Calculations on zinc-blende ZnSe (F-43m) with r²SCAN, of the electrons alone, at long wavelengths yield a n_max − n_min of 0.000 and an index of refraction (n) of 2.528. In the lab, it shows a refractive index of 2.4 (at 2500 nm). With r²SCAN, of the electrons alone, at long wavelengths, we obtain for hexagonal potassium silver telluride KAgTe (P6_3/mmc) a n_max − n_min of 0.797 and an index of refraction (n) of 2.584. Calculations on rhombohedral calcium bismuth iodide Ca2BiI (R-3m) with r²SCAN, of the electrons alone, at long wavelengths yield a n_max − n_min of 0.211 and an index of refraction (n) of 2.573.